First-principles data

With PBE0-D3(BJ)//ωB97X-D3(BJ), we obtain for gaseous WO2(OiPr)2 (name: diisopropoxodioxotungsten) (remark: not checked against measurements) a vertical ionization potential of 10.05 eV, an adiabatic ionization potential of 9.58 eV, an electron affinity (adiabatic) of 0.78 eV and a negative-ion vertical detachment energy of 2.09 eV.
With r2SCAN-D4//ωB97X-D3(BJ), we obtain for gaseous GaH(NH2) (name: amidohydridogallium) (remark: not checked against measurements) a vertical ionization potential of 8.15 eV, an adiabatic ionization potential of 6.92 eV, a vertical electron affinity of 0.67 eV, an electron affinity (adiabatic) of 1.11 eV and a negative-ion vertical detachment energy of 1.44 eV.
With B2GP-PLYP-D3(BJ)//ωB97X-D3(BJ), we obtain for gaseous HfF(NMe2)2 (name: bis(dimethylamido)fluorohafnium) (remark: not checked against measurements) a vertical ionization potential of 6.09 eV, an adiabatic ionization potential of 5.92 eV, a vertical electron affinity of 0.38 eV, an electron affinity (adiabatic) of 0.40 eV and a negative-ion vertical detachment energy of 0.52 eV.
Calculations on gaseous AcOH (name: acetic acid) with B2GP-PLYP-D3(BJ)//ωB97X-D3(BJ) yield a vertical ionization potential of 10.89 eV and an adiabatic ionization potential of 10.54 eV.
With ωB97M-V//ωB97X-D3(BJ), we obtain for gaseous HfCl3(acac) (name: (acetylacetonato)trichlorohafnium) (remark: not checked against measurements) a vertical ionization potential of 9.76 eV, an adiabatic ionization potential of 9.18 eV, a vertical electron affinity of 1.09 eV, an electron affinity (adiabatic) of 1.66 eV and a negative-ion vertical detachment energy of 2.12 eV.
Calculations on gaseous P(OMe) (name: methoxophosphorus) with r2SCAN-D4//ωB97X-D3(BJ) (remark: not checked against measurements) yield a vertical ionization potential of 8.34 eV, an adiabatic ionization potential of 8.05 eV, a vertical electron affinity of 0.50 eV, an electron affinity (adiabatic) of 0.62 eV and a negative-ion vertical detachment energy of 0.70 eV.
With PBE0-D3(BJ)//ωB97X-D3(BJ), we obtain for gaseous GeCl2(OH) (name: dichloro(hydroxo)germanium) (remark: not checked against measurements) a vertical ionization potential of 9.44 eV, an adiabatic ionization potential of 8.28 eV, a vertical electron affinity of 2.39 eV, an electron affinity (adiabatic) of 3.41 eV and a negative-ion vertical detachment energy of 4.23 eV.
Calculations on gaseous InMe2(OiPr) (name: isopropoxodimethylindium) with ωB97M-V//ωB97X-D3(BJ) (remark: not checked against measurements) yield a vertical ionization potential of 8.93 eV, an adiabatic ionization potential of 8.10 eV, an electron affinity (adiabatic) of 0.53 eV and a negative-ion vertical detachment energy of 1.41 eV.
With CCSD(T)//ωB97X-D3(BJ), we obtain for gaseous Ir(OH)2 (name: dihydroxoiridium) (remark: not checked against measurements; a ground state's spin is unsure) a vertical ionization potential of 9.07 eV, an adiabatic ionization potential of 8.46 eV, a vertical electron affinity of 1.61 eV and an electron affinity (adiabatic) of 2.00 eV.
With ωB97M-V//ωB97X-D3(BJ), we obtain for gaseous GaHI2 (name: hydridodiiodogallium) a vertical ionization potential of 9.56 eV.
With r2SCAN-D4//ωB97X-D3(BJ), we obtain for gaseous Ti(iPr)Cl3 (name: trichloro(isopropyl)titanium) (remark: not checked against measurements) a vertical ionization potential of 9.21 eV, an adiabatic ionization potential of 8.49 eV, a vertical electron affinity of 1.33 eV, an electron affinity (adiabatic) of 1.85 eV and a negative-ion vertical detachment energy of 2.16 eV.
Calculations on gaseous AsHEt (name: ethylhydridoarsenic) with r2SCAN-D4//ωB97X-D3(BJ) (remark: not checked against measurements) yield a vertical ionization potential of 8.63 eV, a vertical electron affinity of 0.81 eV, an electron affinity (adiabatic) of 0.94 eV and a negative-ion vertical detachment energy of 0.93 eV.